Computed values

Crystal, Symmetry, System, Method, Calculated band gap [eV]
AsTe2, C2/m, +1.5% shear strain between [001] and [010], HSE, 0.00
ordered Sc0.75Al0.25N, Pm-3m, at 5 GPa, QSGW, 1.47